First-principles data

Crystal, Space group, Functional, Eg^dir (QSGW) [eV], experiment
GaGeSe, P3̄m1, QSGW, 1.59, -
LiNbO3-type ZnTiO₃, R3c, QSGW, 5.87, ZnTiO3 (R-3): band gap 3.1 eV
HfOS, P4/nmm, QSGW, 2.55, -
HgV₂O₆, C2/m, QSGW, 4.56, -
GeNbCl₈, Cmmm, QSGW, 3.73, -
OsSi₂, Cmce, QSGW, 1.58, -